{"formula": "Al replacing Si at a (101) twin boundary in NiSi (MnP-type)", "case": "0.99 solute atoms per nm²", "xc": "DFT-PBEsol", "remark": "not checked against measurements; a lower structure may exist", "segregation energy from the same sort of site in bulk NiSi (negative if bound) (most stable site) [eV]": -0.14}